| Crystal | Theory | Remark | Activation barrier from the separately adsorbed reactants [eV] |
|---|---|---|---|
| reaction of adsorbed cyclo[C(CHCH2)CHCHCHCHCH] with adsorbed O to adsorbed cyclo[C(CHCH)CHCHCHCHCH] and OH on Mo(111) | RPBE//rev-vdW-DF2 | - | 0.96 |
| the reaction MoOCl4* + H* → MoOCl3* + HCl* on Mo/N-terminated β-Mo2N(001) | RPBE//rev-vdW-DF2 | probably too high; only an estimate, as no saddle converged | 1.18 |